Simulation summary

According to the RPA on two polymorphs (on r²SCAN's orbitals), PbF2 in Fm-3m has an energy above the other polymorph in the random phase approximation of -9 meV atom⁻¹.
At the the RPA on two polymorphs (on r²SCAN's orbitals) level, LiCaN in Pnma shows an energy above the other polymorph in the random phase approximation of -11 meV atom⁻¹.